| crystal | symmetry | case | method | remark | result |
|---|---|---|---|---|---|
| the aqueous cleavage of the Si-O bond of Si(CH2SiH3)(OH)2-OSiH3 (a cluster model of a low-k film or a silane's monolayer) by HF with H3O⁺ | - | 3 further explicit waters, etchant at 1 mol/L, its parts already together, associative path | ωB97M-V/SMD//B3LYP-D4 | this method missed its lab check | Gibbs energy change ΔG for forming the prereaction complex from the separated reactants at 25 °C 18.5 kJ mol⁻¹; Gibbs activation energy ΔG‡ of TS1 measured from the separate reactants (3 H transfers with formation of the Si-F bond, 25 °C) 68.6 kJ mol⁻¹; Gibbs energy change from the separated reactants to the first intermediate (adduct) at 25 °C 26.9 kJ mol⁻¹; relative Gibbs energy of the adduct INT2 (25 °C, separated reactants as zero) 21.5 kJ mol⁻¹; ΔG(TS3, H transfer) vs. separated reactants at 25 °C 46.7 kJ mol⁻¹; relative Gibbs energy of intermediate 3 (adduct, 25 °C, separated reactants = 0) 40.4 kJ mol⁻¹ |
| cubic AlNi | Pm-3m, cubic | [111] tensile test at a constant confining pressure of 4 GPa, other stresses relaxed, stress and strain measured from the hydrostatically compressed state | r2SCAN | - | H(ε = 1%) − H(ε = 0) in tension 1.2 meV/atom; H(ε = 2.5%) − H(ε = 0) in tension 7.1 meV/atom; H(ε = 5%) − H(ε = 0) in tension 26.2 meV/atom; H(ε = 7.5%) − H(ε = 0) in tension 54.7 meV/atom; H(ε = 10%) − H(ε = 0) in tension 90.1 meV/atom; H(ε = 12.5%) − H(ε = 0) in tension 130.4 meV/atom |
| α-cristobalite SiO2(101) with 4.9 Q³ silanols per nm² | - | bis(ethylcyclopentadienyl)ruthenium adsorbed on a full inhibitor layer of (dimethylamino)trimethylsilane (bound by SiMe3(NMe2) + H* → SiC3H9* + C2H7N; 2.5 per nm²), at a gas pressure of 10 Pa, in a 1.63 nm² simulation cell | transition-state theory on HSE06-D3(BJ)//r²SCAN+rVV10 | not checked against measurements; with estimated vibrations | log10(θ) at adsorption-desorption equilibrium for the intact molecule, 250 °C, reactions ignored -8.6 |
| H/Si(110) | - | reaction SiH4(g) + H* → SiH3* + H2(g) (exchange with a surface group; the molecule's Si atom gives one of its own H atoms to the leaving group, and takes the surface's) at a surface Si atom, lateral cell area of 1.25 nm² | rev-vdW-DF2//r²SCAN+rVV10 | not checked against measurements | barrier height referenced to the adsorbed state 2.23 eV; apparent activation energy (TS relative to the separated reactants) 2.08 eV; E_a,rev (from adsorbed products) 2.21 eV; maximum uphill energy along the full pathway through desorption, from any state to any later one 2.23 eV |
| baddeleyite-type HfO2 | - | fluorine-on-oxygen substitution adjacent to an oxygen vacancy defect, charge 0, spin 1/2, on the O site with 4 Hf at a mean 2.20 Å and the O site with 3 Hf at a mean 2.08 Å, about C1 symmetry, nucleus: F with 3 Hf at 2.13 to 2.26 Å, part of the defect, 2.21 Å from the atom with the most spin | PBEsol on HSE06 geometries | in a test radical the isotropic part was over 25% off the all-electron value | isotropic ¹⁹F hyperfine coupling constant 18.7 MHz; ¹⁹F dipolar hyperfine coupling T (A∥ = A_iso + 2T) 18.9 MHz |
| trigonal FOY | - | interstitial carbon atom | r2SCAN | - | Q_Bader(C), q = +4 2.28 e; Q_Bader(C), q = +2 1.00 e; Q_Bader(C), q = +1 0.39 e; Q_Bader(C), q = 0 -0.14 e |
| amorphous InGaZnO4 generated with a cooling rate of 3 K/ps | - | Ga atom (bonded to 4 O; 2.28 Å from the defect) at interstitial H (charge -1; as a hydroxyl; nearest metals Ga at 2.3 Å, Ga at 2.5 Å, In at 2.7 Å, In at 2.9 Å and Ga at 2.9 Å) | r2SCAN | not checked against measurements; a learned potential made the glass; it may ionize in a larger cell; metals trap two of the electrons, and in HSE06 such forms are almost never as stable as charge +1; includes a lasting rearrangement of the glass; without the cell's charged background, about 0.2 eV higher per unit of positive charge; with the core hole its sign may differ | Ga 1s binding energy shift in the initial-state approximation, relative to the Ga mean in the pristine film 0.32 eV; initial-state gallium 1s core-electron binding energy minus that of the same atom without the defect -0.32 eV |
| W at the hcp Ru (21-31) twin grain boundary | - | solute coverage of one atom per 0.93 nm² | PBEsol | the same calculation in r2SCAN missed its lab check | minimum segregation energy over all sites, relative to a substitutional site in bulk Ru (negative if bound) -0.27 eV |
| migration of atomic oxygen out toward the Al-terminated (001) face of θ-phase CuAl2 | - | 7 O adatoms per cell (9.6 nm⁻²), the most weakly bound one resurfacing from its preferred site at most 2.15 Å deep to its preferred surface site while the rest remain adsorbed | rev-vdW-DF2 | not checked against measurements; the layer reconstructs the surface, and other reconstructions may be lower; a host atom moved far off its site; a whole plane shifted sideways, so it may depend on the slab's size | ZPE-uncorrected overall barrier 0.83 eV; change in the energy barrier on including zero-point energy -0.03 eV; pre-exponential factor k_0 of the rate coefficient at 300 °C 6.6e+12 s⁻¹ |
| Al–Ta pair (neutral atoms, isolated) | - | Ta → Al (at rest), vs. E_lab, classical scattering on the repulsive part of V(r), lowest state found | scalar-relativistic r²SCAN | not checked against measurements | S_n at 771 eV 678 eV Å²; S_n at 2312 eV 1220 eV Å²; S_n at 7706 eV 2070 eV Å²; S_n at 23119 eV 3150 eV Å² |
| Σ65 (970)[001] symmetric tilt grain boundary in bcc Ta | - | - | LAK + Landauer transport | the same calculation in r2SCAN missed its lab check | specific resistance 0.551 fΩ m²; mean electron reflectance 47.5 %; ballistic Landauer conductance per unit area 0.8607 ×10¹⁵ S/m² |
| β-Si3N4(0001) with 6.0 NH2 and 6.0 NH per nm² | - | band of the Si-N stretch of NH2 bonded to Si (mixed with the motion of the slab's own bonds; bend of NH bonded to two Si; one mode per cell) at the reacting site after the step N-HfCl3* + NH3 → N-HfCl2(NH2)* + HCl (earlier: HfCl4 binds at N-H and loses Cl as HCl), 1.5 nm² cell | rev-vdW-DF2 | not checked against measurements; the product may have lower forms | IR intensity per cell with the field normal to the surface 3.7 km/mol |
| H–P bond cleavage in adsorbed PH on Ir(111), leaving H* and P* | - | - | harmonic transition-state theory on rev-vdW-DF2 | this method missed its lab check on barriers; the saddle is mainly another motion than the bond's breaking | log10(k_1/s⁻¹), forward step, T = 200 °C 9.2; log10(k_1/s⁻¹), forward step, T = 300 °C 9.9; log10(k_1/s⁻¹), forward step, T = 400 °C 10.4; common logarithm of the rate constant of the back reaction in s⁻¹ per site, at 300 °C and unit coverages 4.4 |
| an isolated pair of neutral Zn and Xe atoms | - | lowest electronic state found | scalar-relativistic r²SCAN | - | highest occupied one-electron energy level at an internuclear separation of 0.7 Å -2.06 eV; highest occupied one-electron energy level at an internuclear separation of 0.8 Å -2.41 eV; highest occupied one-electron energy level at an internuclear separation of 0.9 Å -2.74 eV; highest occupied one-electron energy level at an internuclear separation of 1 Å -3.04 eV; highest occupied one-electron energy level at an internuclear separation of 1.1 Å -3.21 eV; highest occupied one-electron energy level at an internuclear separation of 1.2 Å -3.32 eV |
| amorphous oxide with a metal composition of In:Ga:Zn = 5:1:3 | - | O atom (neighbours Zn at 1.88 Å (which has 3 O), Zn at 2.05 Å (5 O), In at 2.07 Å (4 O); H at 2.26 Å; 2.26 Å from the defect) at an O vacancy holding one H (charge -1; as H on metal; the missing O was bonded to 1 Ga and 2 Zn; nearest metals In at 1.6 Å, In at 1.8 Å, Zn at 1.9 Å, Zn at 3.5 Å and In at 3.6 Å) | r2SCAN | not checked against measurements; a learned potential made the glass; it may ionize in a larger cell; metals trap two of the electrons, and in HSE06 such forms are almost never as stable as charge +1; without the cell's charged background, about 0.2 eV higher per unit of positive charge; with the core hole its sign may differ | O 1s binding energy shift in the initial-state approximation, relative to the O mean in the pristine film -0.95 eV; initial-state oxygen 1s core-electron binding energy minus that of the same atom without the defect -0.82 eV |
| a free-standing (110) film of 3 cation layers cut from zinc blende (F-43m) ZnO | - | indexed on a 4.5 × 4.5 × 4.5 Å cell, bare | r²SCAN+rVV10 | this method missed its lab check | interlayer relaxation between cation layers 1 and 2 relative to the bulk (numbered from the surface, averaged over both faces) -11.6 % |